Computed values

Crystal; Symmetry; System; Functional; Bulk modulus [GPa]
titanium monoantimonide (TiSb); P2₁3, no. 198; lattice parameters set to ZrSb values; GGA-PBEsol; 55
Rh2CoBi; I4/mmm; -; SevenNet-l3i5 (machine-learned potential); 182
C₆H₁₁NS₅; P1, no. 1; -; rVV10; 13
Mn₅C₃; I4/mcm, no. 140; -; GGA-PBEsol; 378
CaLaIr₃Rh; R3̄m, no. 166; -; PET-MAD-S 1.6 (machine-learned potential); 155
BaSrSe₂O₈; P3̄m1, no. 164; -; LDA; 62
Mn₂Rh₃Bi; P3̄m1, no. 164; -; PET-OMat-S (machine-learned potential); 148
Pt₂Cd₂SeTe₃; I4/mmm, no. 139; -; PET-MAD-S 1.6 (machine-learned potential); 76
Pb₃MgS₄; P4/mmm, no. 123; -; PET-MAD-S 1.6 (machine-learned potential); 57
pseudocubic Si₃P₄; P4̄3m, no. 215; -; r²SCAN; 79
BaLaFe₂O₆; P4/mmm, no. 123; -; PET-OMat-S (machine-learned potential); 143
V₂CO; P6₃/mmc, no. 194; -; GGA-PBEsol; 273
Ti₃Ge; Pm3̄n, no. 223; -; SG4; 134
RbGaP; C2/m; -; PET-MAD-S 1.6 (machine-learned potential); 32
Pt2Cu2Al; R-3m; -; GGA-PBEsol; 196
Y3AuZn2Al3; P-62m; -; SevenNet-l3i5 (machine-learned potential); 72
Pb₅SnS₅Se; P3m1, no. 156; -; MACE-MPA-0 (machine-learned potential); 47
Cd₃Hg₃SSe₅; P3m1, no. 156; -; Stillinger-Weber (force field); 55
CoTeBr; P3m1, no. 156; lattice parameters set to RhTeBr values; r²SCAN+rVV10; 22
Zr3W2; I4/mmm; -; r²SCAN; 123
Co3NiCu2; Amm2; -; MACE-MPA-0 (machine-learned potential); 173
Cu₇Cd; Fm3̄m, no. 225; lattice parameters set to Cu₇In values; PET-OMAD-S (machine-learned potential); 129
Sr₂IrPt₃In₄; P4̄m2, no. 115; lattice parameters set to Sr₂IrPt₃Al₄ values; GGA-PBEsol; 191
Sn₂Cd₂SeTe₃; I4/mmm, no. 139; -; PET-OMAD-S (machine-learned potential); 48